Calculated properties

Formula  Space group  Case  Method  Calculated band gap [eV]
KSnFI2  P21/m  +3% biaxial strain in the (001) plane  GW (G0W0 from r2SCAN)  3.88
GaAlB2N4  Amm2  +1.6% biaxial strain in the (001) plane  DFT-PBEsol  3.00
HAlSe₂  No. 8  -  DSH  3.13
K₄H₂ClBr  No. 10  -1.5% biaxial strain in the (001) plane  WC  3.49